Compound, Symmetry, Case, Functional, Volume [Å^3/atom]
rhombohedral Cd₃Be₂Se₄Te, #160, uniaxial strain ε = +2% along [0001], DFT (PBEsol), 24.7
Fe7Ni3, C2/m, -, SevenNet-l3i5 (machine-learned potential), 11.7